First-principles data

apatite-type FO12Sr5V3
functional: r2SCAN
m* of holes parallel to the (001) plane: 35 m_e
hole effective mass along c: 32 m_e

orthorhombic Ge4SSe3 in Pmn21, orthorhombic
functional: r2SCAN
hole effective mass along the a axis: 0.22 m_e
hole mass along the b-axis: 0.38 m_e
hole effective mass along c: 2.6 m_e

monoclinic CoF4Tl in C2/c, monoclinic
functional: r2SCAN+U
m* of holes at 18° from the a-axis: 1.6 m_e
hole mass along the b-axis: 1.8 m_e
hole mass 18° off the ab-plane normal: 3.5 m_e

hexagonal MoS4Se4W3 in P-6m2, hexagonal
functional: r2SCAN+rVV10
m* of holes parallel to the (001) plane: 0.70 m_e
hole effective mass along c: 2.3 m_e

monoclinic Br2CaI2Na2 in C2/m, monoclinic
functional: r2SCAN+rVV10
hole mass along the b-axis: 0.56 m_e
m* of holes at 5° from the a-axis: 2.0 m_e
hole mass 5° off the ab-plane normal: 12 m_e

triclinic C18H34MnN4O14 in P-1, triclinic
functional: r2SCAN+rVV10
effective mass of holes at 7° to the b-axis: 27 m_e

trigonal BaBrH3Sr in P3m1, trigonal
functional: r2SCAN
m* of holes parallel to the (001) plane: 0.31 m_e
hole effective mass along c: 15 m_e

monoclinic C4N5Rb in P21/c, monoclinic
functional: r2SCAN
hole mass along the b-axis: 20 m_e
hole effective mass mh* at 9° to the [10−1] axis: 24 m_e
hole mass 23° off the ab-plane normal: 32 m_e

triclinic (C4H4N2)(C4H4O4) in P-1, triclinic
functional: r2SCAN+rVV10
effective hole mass along a direction tilted 17° from the normal to the b–c plane: 3.5 m_e
effective hole mass at 19 degrees from the direction perpendicular to the a–c plane: 15 m_e
hole effective mass mh* at 15° from [001]: 46 m_e

orthorhombic BiCr2GdO8 in Imm2, orthorhombic
functional: r2SCAN+U
hole effective mass along the a axis: 3.0 m_e
hole mass along the b-axis: 3.3 m_e
hole effective mass along c: 4.5 m_e

PtSBr2 in P-1
functional: r2SCAN+rVV10
hole effective mass mh* at 32° to the [111] axis: 0.72 m_e
hole effective mass mh* at 9° to the [11−1] axis: 2.4 m_e
hole effective mass mh* at 21° to the [1−10] axis: 4.8 m_e

tetragonal AlReSi in P4/nmm, tetragonal
functional: r2SCAN
m* of holes parallel to the (001) plane: 0.25 m_e

Dion–Jacobson layered perovskite Ca2O10RbTa3
functional: r2SCAN
m* of holes parallel to the (001) plane: 2.3 m_e

monoclinic AsCdCsS3 in P21/c, monoclinic
functional: r2SCAN+rVV10
hole mass 2° off the ab-plane normal: 2.5 m_e
m* of holes at 2° from the a-axis: 7.6 m_e
hole mass along the b-axis: 9.7 m_e

Ge5F12 in P21/c
functional: r2SCAN+rVV10
hole effective mass mh* at 12° to the [10−1] axis: 2.4 m_e
hole effective mass mh* at 17° to the [101] axis: 4.0 m_e
hole mass along the b-axis: 24 m_e

triclinic C12H9N3O2S in P-1, triclinic
functional: r2SCAN+rVV10
hole effective mass mh* at 12° from [001]: 11 m_e
effective hole mass along a direction tilted 7° from the normal to the b–c plane: 31 m_e
effective hole mass at 20 degrees from the direction perpendicular to the a–c plane: 46 m_e

trigonal BaO6PdRh in P312, trigonal
functional: r2SCAN
m* of holes parallel to the (001) plane: 1.3 m_e
hole effective mass along c: 41 m_e

orthorhombic BrKO2S in Pmmn, orthorhombic
functional: r2SCAN+rVV10
hole effective mass along the a axis: 0.22 m_e
hole mass along the b-axis: 21 m_e
hole effective mass along c: 31 m_e

triclinic O24P6Sb5 in P1, triclinic
functional: r2SCAN
hole mass 4° off the ab-plane normal: 15 m_e
hole effective mass mh* at 5° to the [110] axis: 40 m_e
hole effective mass mh* at 8° to the [1−10] axis: 48 m_e

orthorhombic CdMnTe3Zn in Imm2, orthorhombic
functional: r2SCAN+rVV10
hole mass along the b-axis: 0.74 m_e
hole effective mass along c: 0.88 m_e
hole effective mass along the a axis: 1.1 m_e

monoclinic NH4Sm(C2O4)(SO4)·H2O in P21/c, monoclinic
functional: r2SCAN+rVV10
m* of holes at 8° from the a-axis: 9.8 m_e
hole mass along the b-axis: 26 m_e
hole mass 8° off the ab-plane normal: 49 m_e

rhombohedral BaF6Pt in R-3, rhombohedral
functional: r2SCAN
m* of holes parallel to the (001) plane: 10 m_e
hole effective mass along c: 13 m_e

triclinic C15H15NSe2 in P-1, triclinic
functional: r2SCAN+rVV10
hole effective mass mh* at 3° from [001]: 4.8 m_e

triclinic C20H28N6O6S2 in P-1, triclinic
functional: r2SCAN+rVV10
hole mass along the b-axis: 4.8 m_e
effective hole mass along a direction tilted 15° from the normal to the b–c plane: 14 m_e